[r²SCAN] GaN in P63mc, wurtzite structure, in uniaxial strain normal to (0001), lateral lattice held: in-plane normal stress along [2-1-10] at maximum stress (tension positive) = 5.24 GPa, in-plane normal stress component orthogonal to [2-1-10] at the stress maximum (positive if tensile) = 5.24 GPa, smallest gallium–nitrogen separation at maximum stress between atoms that were neighbours at zero strain = 1.97 Å, maximum Ga–N bond length at peak stress (bonds as defined in the unstrained crystal) = 2.22 Å
[r2SCAN+rVV10 on rescaled rev-vdW-DF2 geometries] Mg in place of one Si atom 4.6 Å below the Si-terminated NiSi2(111) surface (remark: the same calculation in rev-vdW-DF2 missed its lab check on pure metals): ΔE_sub (Mg from Mg(s), Si to Si(s)) = -0.33 eV
[HSE] tetragonal Hf3Ir5B2 in P4/mbm, structure optimized with r2SCAN: ρ₀λ product along a (constant mean free path approximation) = 518 ×10⁻¹⁶ Ω m², ρλ along the c axis at constant λ = 5.56 ×10⁻¹⁶ Ω m², ρλ (constant λ, from direction-averaged σ) = 16.3 ×10⁻¹⁶ Ω m²
[RPBE//rev-vdW-DF2] the reaction Ru(CH3)Cp(CO)2* + H* → RuCp(CO)2* + CH4* on Ru(0001) (remark: the path may rise further; only an estimate, as no saddle converged): E_act vs. separately adsorbed reactants = 1.10 eV